Simulation summary

* calcium thiosilicate in Fddd, no. 70, Y_Ca defect, 1 out of 8: MS0 (remark: doubtful) net magnetic moment of the simulation cell (spin only) 0.925 μ_B, largest single-site spin moment (m_max) 0.300 μ_B
* Y3ScO6 in Cmc21, no. 36, neutral F_i defect, 40-atom host supercell: LDA (remark: doubtful) net magnetic moment of the simulation cell (spin only) 0.000 μ_B, largest single-site spin moment (m_max) 0.000 μ_B
* CdZn7O8 in Amm2, no. 38, Ni_Zn defect (site 1 of 4), 1 out of 14: PBEsol net magnetic moment of the simulation cell (spin only) 2.031 μ_B, largest single-site spin moment (m_max) 1.504 μ_B
* La2Ni2O5 in C2/c, S substituting for O (4-fold site), 1 in 20: AM05 (remark: doubtful: the moment doesn't fit the electron count, so bands are partly filled on this k-mesh) net magnetic moment of the simulation cell (spin only) 5.763 μ_B, largest single-site spin moment (m_max) 1.121 μ_B
* monoclinic lanthanum orthotantalate, Sc_Ta defect, 1 out of 4: mBEEF net magnetic moment of the simulation cell (spin only) 2 μ_B, largest single-site spin moment (m_max) 0.617 μ_B
* SrSbAsO6 in P312, no. 149, neutral H_i defect, 27-atom host supercell: PBEsol net magnetic moment of the simulation cell (spin only) 0.998 μ_B, largest single-site spin moment (m_max) 0.182 μ_B
* delafossite ScCuO2 in R-3m, no. 166, Nb_Sc defect, 1 out of 7: DD-PBE0 (remark: doubtful) net magnetic moment of the simulation cell (spin only) 2 μ_B, largest single-site spin moment (m_max) 1.331 μ_B
* aluminium nitride in F-43m, no. 216, Pd_Al defect, 1 out of 27: PBEsol+U net magnetic moment of the simulation cell (spin only) 3 μ_B, largest single-site spin moment (m_max) 1.004 μ_B
* PtPdS4 in P21/c, I substituting for S (next to 2 Pd and 1 S), 3.12% I: AK13 net magnetic moment of the simulation cell (spin only) 0.998 μ_B, largest single-site spin moment (m_max) 0.424 μ_B
* pyrite-type SiN2, Ru_Si defect, 25% Ru doping: r2SCAN (remark: doubtful: the moment doesn't fit the electron count, so bands are partly filled on this k-mesh) net magnetic moment of the simulation cell (spin only) 1.863 μ_B, largest single-site spin moment (m_max) 1.189 μ_B
* CaTiGeO5 in C2/c, no. 15, In_Ti defect, 1 out of 4: r2SCAN+D3(BJ)-ATM net magnetic moment of the simulation cell (spin only) 1 μ_B, largest single-site spin moment (m_max) 0.283 μ_B
* CuInGa4O8 in F-43m, neutral In-on-Ga antisite, 28-atom cell: HSE06 net magnetic moment of the simulation cell (spin only) 0.000 μ_B, largest single-site spin moment (m_max) 0.000 μ_B
* NaCaYF6 in P3, no. 143, neutral V_F defect (next to 2 Ca, 8 F, 1 Na and 1 Y), 27-atom host supercell: r2SCAN net magnetic moment of the simulation cell (spin only) 1 μ_B, largest single-site spin moment (m_max) 0.222 μ_B
* CaMn2SnO6 in R3, Ga substituting for Sn, 1 in 4: r2SCAN net magnetic moment of the simulation cell (spin only) 31 μ_B, largest single-site spin moment (m_max) 3.906 μ_B
* langasite-type Sr3Fe3Si2SbO14, Zn_Fe defect, 1 out of 6: r2SCAN (remark: not the ground state) net magnetic moment of the simulation cell (spin only) 24 μ_B, largest single-site spin moment (m_max) 3.906 μ_B
* HgTl2SnI4 in C2/m, no. 12, neutral Sn_I defect (4-fold site), 24-atom host supercell: DD-r2SCANH (remark: doubtful) net magnetic moment of the simulation cell (spin only) 1 μ_B, largest single-site spin moment (m_max) 0.273 μ_B
* K2WO3S in P-1, no. 2, Sb_S defect, 1 out of 4: PBEsol net magnetic moment of the simulation cell (spin only) 1 μ_B, largest single-site spin moment (m_max) 0.298 μ_B
* LiYS2 in I41/amd, no. 141, neutral V_Y defect, 32-atom host supercell: EV93 (remark: doubtful: the moment doesn't fit the electron count, so bands are partly filled on this k-mesh) net magnetic moment of the simulation cell (spin only) 2.642 μ_B, largest single-site spin moment (m_max) 0.364 μ_B
* Pb3Hf2TiO9 in P3m1, no. 156, Sb_Hf defect (site 1 of 2), 1 out of 4: TM net magnetic moment of the simulation cell (spin only) 1.001 μ_B, largest single-site spin moment (m_max) 0.238 μ_B
* Zn2Sn2NAs3 in C2, Ge substituting for As (site 1 of 2), 1 in 12: r2SCAN+D3(BJ)-ATM net magnetic moment of the simulation cell (spin only) 0.968 μ_B, largest single-site spin moment (m_max) 0.234 μ_B
* PtAg3 in Pm-3m, no. 221, Fe_Pt defect, 1 out of 8: HSE06 net magnetic moment of the simulation cell (spin only) 3.33 μ_B, largest single-site spin moment (m_max) 3.584 μ_B
* α-PbO2-type SnO2 in Pbcn, W substituting for Sn, 1 in 8: AM05 (remark: doubtful: the moment doesn't fit the electron count, so bands are partly filled on this k-mesh) net magnetic moment of the simulation cell (spin only) 1.622 μ_B, largest single-site spin moment (m_max) 1.253 μ_B
* wurtzite InAs in P63mc, Ta substituting for In, 6.25% Ta: PBEsol net magnetic moment of the simulation cell (spin only) 1.926 μ_B, largest single-site spin moment (m_max) 0.828 μ_B
* SbPbF7 in P-1, no. 2, In_Pb defect, 1 out of 4: mBEEF net magnetic moment of the simulation cell (spin only) 1 μ_B, largest single-site spin moment (m_max) 0.561 μ_B